First-principles data

r²SCAN on HSE06 geometries gives a Hf_Al-Y_Al pair in wurtzite AlN (charge 0, spin 1/2, about C1 symmetry, nucleus: Al with 4 N at 1.87 to 1.89 Å, 3.18 Å from the atom with the most spin) (remark: the isotropic part lacks core polarization) an isotropic ²⁷Al hyperfine coupling a of 23.8 MHz and an axial ²⁷Al hyperfine coupling b (A∥ = a + 2b) of 1.01 MHz.
all-electron r²SCAN ΔSCF on r²SCAN+rVV10 geometries gives a Si atom (bonded to 3 H and Si; one of 2 alike) of gaseous disilane (Si2H6) (isolated molecule) a core-level Si 2p3/2 binding-energy shift (relative to Si bonded to 4 H in gaseous SiH4) of -0.51 eV.
PBEsol on r²SCAN geometries gives vacancy-mediated migration of K in cubic Al (#225) (substitutional on the Al site, paired with V_Al) (remark: not checked against measurements) a migration barrier (in all three dimensions) of 0.83 eV, a top of the highest hop in which the guest moves (above the lowest guest-vacancy pair) of 0.83 eV and a solute-vacancy binding energy (positive if they attract) of 0.70 eV.
HSE06 on r²SCAN geometries predicts that AlP (F-43m) with Ge on 6.25% of the P sites (1.5×10²¹ cm⁻³) (periodic array of neutral dopants, at the undoped r2SCAN lattice, no spin-orbit coupling) (remark: not checked against measurements; its carriers are neither clearly free nor bound) has a shift of the conduction band edge on doping (aligned at the host's cores) of 0.058 eV, a spectral weight kept by the conduction band edge of 99 % and a share of the conduction band edge on Ge of 2.5 %.
r²SCAN gives the Ir_i defect in alpha-Al2O3 (charge +1, atom: Ir with 6 O at 2.01 to 2.54 Å and 2 Al at 2.20 to 2.36 Å, part of the defect) a Bader charge of Ir (ground state) of 0.09 e.
DD-PBE0 on HSE06 geometries gives a Mg_B-H_i pair in cubic BN (#216) (charge -1, spin 1/2, about C3v symmetry, nucleus: Mg with 1 H at 1.67 Å and 4 N at 1.80 to 1.85 Å, part of the defect, 1.67 Å from the atom with the most spin) (remark: this charge is never the stable one) a quadrupole coupling eQVzz/h of ²⁵Mg of -11.3 MHz and a net spin on the atom (in its Voronoi cell) of 0.016 electrons.
transition-state theory on RPBE gives a single Mo adatom at a B step (with a triangular microfacet) of fcc Co(111) (remark: the same calculation in r2SCAN+rVV10 missed its lab check on barriers; the adatom is metastable, as it's lower once it enters or rearranges the surface; functionals disagree on its spin; only a scale, as the barrier is under 3 kT) a rate per path of hopping along the step's foot (25 °C) of 1.8e+11 s⁻¹, a rate per path of hopping along the step's foot (100 °C) of 2.6e+11 s⁻¹, a rate per path of hopping along the step's foot (250 °C) of 4e+11 s⁻¹ and a rate per path of hopping along the step's foot (400 °C) of 5e+11 s⁻¹.
RPBE on rescaled r²SCAN geometries predicts that (111) cleavage through a layer of substitutional Ir on Rh sites in cubic Rh (#225) (Ir areal density 4.0 nm⁻², i.e. 1 per 4 in-plane primitive cells, uncharged cell, interlayer spacing 2.19 Å at the cut) (remark: the same calculation in r2SCAN missed its lab check) has a change in the relaxed work of separation per Ir atom (its segregation energy from the crystal to the new surface, negative if it embrittles) of 0.13 eV and a relative change in the relaxed work of separation (from the pure crystal's) of 2.2 %.
PBEsol on HSE06 geometries gives Be on Ga's site next to Li on Ga's site in β-Ga2O3 (C2/m) (charge 0, spin 1/2, on the Ga site with 4 O at a mean 1.84 Å and the Ga site with 4 O at a mean 1.84 Å, about C1 symmetry, nucleus: Be with 3 O at 1.61 to 1.65 Å, part of the defect, 3.09 Å from the atom with the most spin) an isotropic ⁹Be hyperfine coupling a of 1.81 MHz, an axial ⁹Be hyperfine coupling b (A∥ = a + 2b) of -0.71 MHz, a quadrupole coupling eQVzz/h of ⁹Be of 1.61 MHz and a net spin on the atom (in its Voronoi cell) of -0.002 electrons.
r²SCAN gives an O atom (bonded to 4 In at 2.06 to 2.51 Å) in a-In-Zn-O (cation ratio In:Zn = 1:1) (no defects, quench #5) (remark: such values missed their lab check; a learned potential made the glass) a quadrupole coupling C_Q of ¹⁷O of -2.42 MHz and a field-gradient asymmetry η of 0.59.
TASK on r²SCAN geometries predicts that the CTB on (111) in cubic GaSb (#216) (rotation-type twin, boundary-to-boundary separation 36 Å) (remark: not checked against measurements; a shift away from the gap comes only from the repetition) has a calculated band gap narrowing of 0.002 eV, a valence band edge relative to the perfect crystal's of 0.011 eV and a conduction band edge relative to the perfect crystal's of 0.009 eV.
HISS predicts that Si on Ga's site with added H near the interface of pseudomorphic Al0.25Ga0.75N on GaN(0001) (Al0.25Ga0.75N/GaN interface 1, gallium-polar (0001) orientation of the GaN, 3.6 Å into the GaN) (remark: one site in one model; not checked against measurements) has a binding energy (positive if bound) relative to a free H atom (Fermi level at the CBM of GaN) of 1.47 eV.
rev-vdW-DF2//r²SCAN+rVV10 predicts that the etch step (*O)SiF3 + HF(g) + HF(g) → *OH + HF(g) + SiF4(g) (HF breaking the last Si-O back bond, with a second HF as the proton's relay; once the site has reacted with 2 HF) on a-SiO2 (1.4 free OH nm⁻²) (Si center with bond distances of 1.56, 1.57 and 1.58 Å to F and 1.59 Å to O before reaction, 1.59 Å bond cleaved, 1.45 nm² simulation cell) (remark: r2SCAN+rVV10 missed its lab check on barriers; a lower path may exist; one patch of a glass that a learned potential made; one site of one small amorphous model; the barrier may be largely the molecule's release from another site; the surface is metastable, as it has a lower form) has an activation barrier (from the adsorbed state) of 1.32 eV, a transition-state energy (relative to the separated reactants) of 0.12 eV and a reverse barrier (from the adsorbed products) of 1.05 eV.
LAK on r²SCAN geometries gives an O atom (bonded to 2 In and 2 Ga; to 1 In and 2 Ga without the defect; 3.56 Å from the defect) at an O vacancy holding one H (charge -1; as H on metal; the missing O was bonded to 3 In and 1 Ga; nearest metals Ga at 1.9 Å, In at 2.4 Å, In at 2.6 Å, In at 2.7 Å and In at 3.1 Å) in a-In-Ga-O (cation ratio In:Ga = 1:1) (remark: such values missed their lab check; a learned potential made the glass; it may ionize in a larger cell; metals trap two of the electrons, and in HSE06 such forms are almost never as stable as charge +1; includes a lasting rearrangement of the glass) a quadrupole coupling C_Q of ¹⁷O of -3.80 MHz.
r²SCAN ΔSCF on r²SCAN+rVV10 geometries predicts that a surface Si atom (bonded to 2 Si and 4 Ti, and to Si of the adsorbate; 0.1 Å above the adsorbate-free surface's top heavy atom; one of 2 alike) beside reacted SiH3Cl (split into SiH3 (on Si and Ti) and Cl (on Ti)) on clean C54-TiSi2(001) (θ = 0.64 nm⁻²) (remark: its lab check passed, but had no case like this; the thin slab distorts; the surface is metastable, as it has a lower form; other products may be lower) has a core-level Si 2p3/2 binding energy (from the Fermi level, calibrated to one measured line) of 99.16 eV, a core-level Si 2p3/2 binding-energy shift (relative to the substrate's own line) of 0.18 eV, an initial-state part of the Si 2p3/2 shift (relative to the substrate's own line) of 0.24 eV and a final-state (screening) part of the Si 2p3/2 shift (relative to the substrate's own line) of -0.06 eV.
HISS predicts that an Y_Hf-V_O pair in monoclinic HfO2 (#14) (oxygen site having 3 hafnium neighbours, mean distance 2.08 Å, excess of spin-up over spin-down worth 0 μB at charge +1 and 1 μB at charge 0, charge 0 relaxed to a metastable form) (remark: the host also self-traps holes; such barriers missed their lab check, and real ones can be far lower) has a classical capture barrier from the configuration-coordinate curves (hole capture at charge 0) of 2.34 eV and a Marcus capture barrier (hole capture at charge 0) of 1.77 eV.